Computed values

formula  space group  system  theory  remark  result  experiment
BaPd₃Ni₂  P6/mmm, no. 191  -  DFT (PBEsol)  -  incompressibility 124 GPa  -
FeSeO  P2₁/c, no. 14  P = 20 GPa  hybrid DFT (HSE06)  -  calculated minimum direct band gap 2.968 eV  -
Fe₂N  P3̄m1, no. 164  -  SCAN  doubtful: it includes the strain energy of another functional's geometry  ΔE_f 0.06 eV atom⁻¹  Fe2N (phase not stated): formation enthalpy = -3.762 kJ/mol, or -0.013 eV/atom (298 K)
SrGeF  R-3m  -  PBEsol+D3(BJ)  -  electron band mass 0.07 m0  -